First-principles data

| compound | symmetry | functional | density of states within about 0.4 eV of the Fermi energy [states/eV per atom] |
|---|---|---|---|
| Mo14NbCu | Cmmm, No. 65 | GGA-PBEsol | 0.682 |